Calculated properties

At the HSE06 hybrid DFT level, SrCa<sub>3</sub>Rh<sub>2</sub>Ag<sub>2</sub>N<sub>2</sub> in #69 shows a ΔH<sub>f</sub> of -0.50 eV/atom.
At the HSE06+D3(BJ) level, Zn2Al2Te5 in P-3m1 (remark: doubtful: it includes the strain energy of another functional's geometry) shows a ΔH<sub>f</sub> of -0.37 eV/atom.